crystal, symmetry, system, theory, result
Hf2S3Se3Ta, P3m1, -, optB88-vdW, density of states within about 0.4 eV of the Fermi level 0.278 states/eV per atom
NpB12, Fm-3m, "(001) surface, 7.4 Å film", v2-sregTM, work function 5.2 eV
Ba2LaO3, -, "(001) film, about 12 Å thick (on the ordered crystal's own axes), with Sr for the outermost Ba", MS-B86bl, work function 2.8 eV
Al4P3As, P-4m2, "Si substituting for Al (next to 4 P), 1 in 16", PBEsol, substitution energy 1.5 eV
CdMgO4Zn2, I-4m2, -, HSE06, volume 11 Å³ per atom
CoIn2Zr6, P-62m, "Zr-site Hf (13-fold site), 1/18 substitution", PBEsol, density of states within about 0.4 eV of the Fermi level 1.104 states/eV per atom
Mo4S5Se2Te, Pm, "freestanding sheet, number of layers: 1", HISS, calculated smallest direct gap 2.167 eV; hole mass (harmonic mean over directions) 0.516 m_e
AlAuNb, P-6m2, "neutral Nb vacancy, 36 atoms per supercell", r2SCAN, density of states within about 0.4 eV of the Fermi level 0.532 states/eV per atom